With harmonic transition-state theory on rev-vdW-DF2, we obtain for the reaction MoF2* → MoF* + F* on Mo(111) (remark: this method missed its lab check on barriers) a log10 of the forward rate constant in s⁻¹ (200 °C) of 9.8, a log10 of the forward rate constant in s⁻¹ (300 °C) of 10.4, a log10 of the forward rate constant in s⁻¹ (400 °C) of 10.8 and a log10 of the backward rate constant in s⁻¹ (300 °C, per site at unit coverages) of 10.9.

Calculations on the HCO* → CO* + H* step on the Si-terminated RhSi(011) slab (MnP prototype, axes b < a < c) with r2SCAN+rVV10//rev-vdW-DF2 (remark: not checked against measurements) yield a reaction energy (each species adsorbed separately) of -0.19 eV.

With rev-vdW-DF2, we obtain for CH$_{3}$CO on O/Ru(0001) at an O precoverage of 13.8 atoms/nm² (A = 1.02 nm²) (remark: this method missed its lab check on clean surfaces) a formation energy (against CH4(g), H2O(g) and H2(g)) of 2.83 eV and a change in adsorption energy from the clean surface (positive if weaker) of 1.45 eV.

Calculations on one Ga atom on a free-standing pristine MoSe$_{2}$ monolayer with the trigonal prismatic 1H structure with rev-vdW-DF2 on r2SCAN+rVV10 geometries (remark: the same calculation in r2SCAN+rVV10 missed its lab check) yield a binding energy (at its deepest site, against the free atom, positive if bound) of 1.12 eV and an energy relative to the free atom (at the transition state for passing through) of 2.28 eV.

With r2SCAN + a Boltzmann size-effect model, we obtain for LiRuGa2 (Fm-3m) ((001) top surface, current in that plane and perpendicular to [110], single crystal with fully diffuse surfaces) (remark: not checked against measurements; its bulk resistivity comes from a calculation that missed its lab check) a square-wire resistivity at 295 K (5 nm wide) of 39.7 μΩ cm, a square-wire resistivity at 295 K (10 nm wide) of 31.1 μΩ cm and a square-wire resistivity at 295 K (20 nm wide) of 27.0 μΩ cm.

Calculations on the band of the twist of CH2 bonded to C and Si (mixed with the rock of CH3 bonded to C; the higher in wavenumber of 2 such; one mode per cell) at the reacting site after the step O-H* + Si(nPr)Cl3 → O-Si(nPr)Cl2* + HCl on amorphous SiO$_{2}$ with a surface OH density of 4.1 nm⁻² (simulation cell of 1.5 nm²) with rev-vdW-DF2 (remark: such values missed their lab check in r2SCAN+rVV10; one small patch, and a learned potential made the glass; the product may have lower forms) yield a harmonic wavenumber of 1193 cm-1.

With PBEsol (partly with r2SCAN force constants) + T-matrix and Boltzmann transport, we obtain for phosphorus replacing oxygen (PO) in α-Al$_{2}$O$_{3}$ (defect conc. 1E20/cm³, zero charge, 1 unpaired e⁻, directional avg.) (remark: the same calculation in r2SCAN missed its lab check; leaves out scattering by the defect's spin or reorientation) a lattice thermal conductivity at 300 K (with only the defect's mass change) of 35.5 W/(m K) and a lattice thermal conductivity at 300 K (with only the defect's force-constant change) of 27.8 W/(m K).

With DD-PBE0 on HSE06 geometries, we obtain for boron replacing carbon (BC) in 4H-SiC (P6$_{3}$mc, #186) (4H polytype, charge +1, spin 1, on the quasi-cubic site of C, about Cs symmetry, nucleus: Si with 4 C at 1.88 to 1.90 Å, 3.21 Å from the atom with the most spin) (remark: the ground state is unsure) a net spin on the atom (in its Voronoi cell) of 0.009 electrons.